DFT results

* EuBi3 (Pm-3m): r2SCAN meta-GGA max. atomic moment 6.90 μ_B, saturation magnetic polarisation J_s 0.00 T, absolute DOS spin polarization at E_F 0.0 %, energy change from FM to the most stable non-FM ordering -15 meV per magnetic atom
* Cl6 Hg1 Re1 (P312, #149): r²SCAN+rVV10 max. atomic moment 1.75 μ_B, saturation magnetic polarisation J_s 0.00 T, energy change from FM to the most stable non-FM ordering -43 meV per magnetic atom